Simulation summary

[PBE+D3(BJ)] Hf₂ZrTiS₈ in P2/m, No. 10, sheared by +3.38% between the [010] and [001] axes: mean distance to the nearest neighbour = 2.496 Å, shortest distance from S to its first shell of neighbours = 2.447 Å, longest distance from S to its first shell of neighbours = 2.544 Å
[PBE] TiO₂ in P3₂21, No. 154, +1.6% biaxial strain parallel to (0001), zero out-of-plane strain: mean distance to the nearest neighbour = 1.835 Å, shortest distance from Ti to its first shell of neighbours = 1.835 Å, longest distance from Ti to its first shell of neighbours = 1.835 Å
[PBEsol] LiCuIn₂Te₄ in I4̄, No. 82, +3% biaxial strain parallel to (001), zero out-of-plane strain: mean distance to the nearest neighbour = 2.688 Å, shortest distance from Te to its first shell of neighbours = 2.603 Å, longest distance from Te to its first shell of neighbours = 2.857 Å
[PBE] LiScO₂ in P3m1, No. 156, keeping the LiAlO₂ lattice: mean distance to the nearest neighbour = 1.850 Å, mean distance from the Sc site to its 4 nearest neighbours = 1.914 Å
[PBEsol] Ti₂Ga₂SnGe in P4mm, No. 99, -3.6% biaxial strain parallel to (001), zero out-of-plane strain: mean distance to the nearest neighbour = 2.607 Å, shortest distance from Sn to its first shell of neighbours = 2.563 Å, longest distance from Sn to its first shell of neighbours = 2.841 Å
[PBEsol] PaCl₄ in I4₁/amd, No. 141, keeping the PaBr₄ lattice: mean distance to the nearest neighbour = 2.719 Å, mean distance from the Cl site to its first shell of neighbours = 2.719 Å
[PBEsol] Ti₆AlInC₂ in Pmma, No. 51, +3% biaxial strain parallel to (100), zero out-of-plane strain: mean distance to the nearest neighbour = 2.286 Å, shortest distance from Al to its first shell of neighbours = 2.947 Å, longest distance from Al to its first shell of neighbours = 3.014 Å
[LDA] PbHfH6 in C2/m, on the lattice of CaHfH6: mean distance to the nearest neighbour = 1.932 Å, mean distance from the Pb site to its 8 nearest neighbours = 2.232 Å
[PBEsol] Sn4S7Se in R3m, +2.4% uniaxial strain along [11-20], other dimensions held: mean distance to the nearest neighbour = 2.585 Å, shortest distance from Se to its first shell of neighbours = 2.693 Å, longest distance from Se to its first shell of neighbours = 2.709 Å
[PBE] Ba₂NbZrO₆ in P4/mmm, No. 123, keeping the Pb₂NbZrO₆ lattice: mean distance to the nearest neighbour = 2.224 Å, mean distance from the Ba site to its 12 nearest neighbours = 2.925 Å
[r²SCAN] WCrO₆ in P4mm, No. 99, keeping the WMoO₆ lattice: mean distance to the nearest neighbour = 1.743 Å, mean distance from the Cr site to its 5 nearest neighbours = 1.768 Å
[PBE] CdMn₂Te₃ in P3m1, No. 156, under uniaxial strain of +2% in the [0001] direction, other dimensions fixed: mean distance to the nearest neighbour = 2.940 Å, shortest distance from Cd to its first shell of neighbours = 3.045 Å, longest distance from Cd to its first shell of neighbours = 3.114 Å
[PBEsol] GaInN₂ in R3̄m, No. 166, keeping the GaScN₂ lattice: mean distance to the nearest neighbour = 2.145 Å, mean distance from the In site to its 6 nearest neighbours = 2.246 Å
[PBEsol] Mo₂ReS₆, 2D form: mean distance to the nearest neighbour = 2.372 Å, height between the outermost atoms = 3.152 Å, lattice constant a = 3.128 Å, lattice constant b = 16.52 Å, mean distance from the Mo site to its 6 nearest neighbours = 2.397 Å
[PBE] Ge₅SiN₈ in Pm, No. 6, under uniaxial strain of +2.25% in the [010] direction, other dimensions fixed: mean distance to the nearest neighbour = 1.831 Å, shortest distance from Si to its first shell of neighbours = 1.752 Å, longest distance from Si to its first shell of neighbours = 1.818 Å
[PBE] Fe₃Ni₅Zn₂ in P4/mmm, No. 123, sheared by +4.5% between the [100] and [001] axes: mean distance to the nearest neighbour = 2.477 Å, shortest distance from Zn to its first shell of neighbours = 2.508 Å, longest distance from Zn to its first shell of neighbours = 2.599 Å
[PBE] V₆Cu₂CO in P4/mmm, No. 123, +3% biaxial strain parallel to (001), zero out-of-plane strain: mean distance to the nearest neighbour = 2.154 Å, shortest distance from O to its first shell of neighbours = 1.958 Å, longest distance from O to its first shell of neighbours = 2.022 Å
[PBEsol] CuAlO₂ in R3̄m, No. 166, keeping the CuRhO₂ lattice: mean distance to the nearest neighbour = 1.917 Å, mean distance from the Al site to its 6 nearest neighbours = 2.005 Å
[r²SCAN] BaCdOS in Cmcm, on the lattice of BaZnOS: mean distance to the nearest neighbour = 2.379 Å, mean distance from the Cd site to its 2 nearest neighbours = 2.167 Å
[rVV10] VSnTe₄ in P2/m, No. 10, sheared by +2.25% between the [100] and [010] axes: mean distance to the nearest neighbour = 2.788 Å, shortest distance from V to its first shell of neighbours = 2.724 Å, longest distance from V to its first shell of neighbours = 2.765 Å
[PBE] CdInAlSe₄, 2D form, keeping the CdInAlS₄ lattice: mean distance to the nearest neighbour = 2.504 Å, height between the outermost atoms = 10.44 Å, mean distance from the Se site to its first shell of neighbours = 2.583 Å
[PBEsol] AuSn₄ in Ccce, No. 68, keeping the IrSn₄ lattice: mean distance to the nearest neighbour = 2.782 Å, mean distance from the Au site to its 8 nearest neighbours = 2.808 Å
[PBE] LaLuO₃ in P3m1, No. 156, +0.8% uniaxial deformation along [0001] (remark: doubtful): mean distance to the nearest neighbour = 2.282 Å, shortest distance from O to its first shell of neighbours = 2.150 Å
[r²SCAN] SiGe in P-6m2, -1.5% biaxial strain in the (10-10) plane, other dimensions held: mean distance to the nearest neighbour = 2.354 Å, shortest distance from Si to its first shell of neighbours = 2.337 Å, longest distance from Si to its first shell of neighbours = 2.381 Å
[PBE] ScVTe₁₀, 2D form, biaxially strained in plane by +1.6%: mean distance to the nearest neighbour = 2.860 Å, height between the outermost atoms = 5.394 Å, shortest distance from V to its first shell of neighbours = 2.849 Å, longest distance from V to its first shell of neighbours = 2.866 Å
[PBE] VWMoSi6 in Fmm2, +2.25% shear strain between [100] and [010]: mean distance to the nearest neighbour = 2.583 Å, shortest distance from Mo to its first shell of neighbours = 2.584 Å, longest distance from Mo to its first shell of neighbours = 2.634 Å
[PBEsol] orthorhombic InS in Pnnm, No. 58, sheared by +4.5% between the [100] and [001] axes: mean distance to the nearest neighbour = 2.516 Å, shortest distance from S to its first shell of neighbours = 2.516 Å, longest distance from S to its first shell of neighbours = 2.580 Å
[PBEsol] Fe₉CoPt₂ in P2/m, No. 10, sheared by +3.6% between the [001] and [010] axes: mean distance to the nearest neighbour = 2.443 Å, shortest distance from Fe to its first shell of neighbours = 2.382 Å, longest distance from Fe to its first shell of neighbours = 3.179 Å
[PBE] w-BN in P63mc, -2.4% uniaxial strain along [11-20], other dimensions held: mean distance to the nearest neighbour = 1.545 Å, shortest distance from N to its first shell of neighbours = 1.545 Å, longest distance from N to its first shell of neighbours = 1.581 Å
[PBEsol] InAlSb₂ in P4̄m2, No. 115, -2.25% biaxial strain parallel to (001), zero out-of-plane strain: mean distance to the nearest neighbour = 2.666 Å, shortest distance from Al to its first shell of neighbours = 2.636 Å, longest distance from Al to its first shell of neighbours = 2.636 Å
[PBE] VBO3 in R-3c, on the lattice of AlBO3: mean distance to the nearest neighbour = 1.483 Å, mean distance from the V site to its 6 nearest neighbours = 1.956 Å
[PBE] WMoN₂ in P3̄m1, No. 164, keeping the TaMoN₂ lattice: mean distance to the nearest neighbour = 2.205 Å, mean distance from the W site to its 6 nearest neighbours = 2.201 Å